{"compound": "vacant O site near the boundary between Al2O3 and Al0.25Ga0.75N(0001)", "system": "1.7 Å inside the a-Al2O3 layer, measured from interface 2 with the N-face (000-1) of Al0.25Ga0.75N, site bonded to 3 Al atoms", "method": "TASK", "remark": "one site in one model; shallow levels aren't counted; the defect moves or rebonds away from this site; a lower structure may be missing", "stable charge with the Fermi level at the VBM of Al0.25Ga0.75N [e]": 2, "stable charge with the Fermi level at the CBM of Al0.25Ga0.75N [e]": 0.00}
{"compound": "C2 on the silicon-terminated (021) surface of C49-phase TiSi2 (lattice parameters a < c < b)", "method": "optB88-vdW//rev-vdW-DF2", "remark": "the same calculation in rev-vdW-DF2 missed its lab check", "formation energy (against CH4(g) and H2(g)) [eV]": 3.39}
{"compound": "bare a-InGaZnO4 surface", "system": "Al atom (bonded to 3 C, and to O of the surface) of intact adsorbed AlMe3, adsorbed at an areal density of 0.86/nm²", "method": "PBEsol ΔSCF on r2SCAN+rVV10 geometries", "remark": "its lab check passed, but had no case like this; one small patch, and a learned potential made the glass; its calibration, in a metal, may not carry over; at best metastable, as a reacted form is lower", "core-level Al 2p3/2 binding energy (from the vacuum level of the adsorbate-free surface, calibrated to one measured line) [eV]": 78.67}
{"compound": "alpha-quartz SiO2", "system": "N(O), ground-state configuration in each charge state", "method": "HSE06 hybrid DFT", "remark": "the supercell may bias an open shell's anisotropy; not checked against measurements", "change in formation energy at a hydrostatic volume change of -1.5% (charge +1, Fermi level at the valence band top) [meV]": 13, "change in formation energy at a hydrostatic volume change of +1.5% (charge +1, Fermi level at the valence band top) [meV]": -9, "change in formation energy at -2% biaxial strain in the (001) plane (charge +1, Fermi level at the valence band top) [meV]": 15, "change in formation energy at +2% biaxial strain in the (001) plane (charge +1, Fermi level at the valence band top) [meV]": 0, "change in formation energy at -1% strain under uniaxial stress along [100] in the most favourable orientation (charge +1, Fermi level at the valence band top) [meV]": -4, "change in formation energy at +1% strain under uniaxial stress along [100] in the most favourable orientation (charge +1, Fermi level at the valence band top) [meV]": -3}